Formula & Symmetry & Case & Theory & Result \\
\hline
Al$_{4}$N$_{3}$P & Pm & +3% biaxial strain in the (001) plane & HSE06 hybrid DFT & longest Al bond length in the first coordination shell 2.031 angstrom; out-of-plane strain ε$_{⊥}$ for the (001) orientation -1.941 % \\
Na$_{3}$AlAsP & C2/m & - & HSEsol & calculated band gap 1.8 eV \\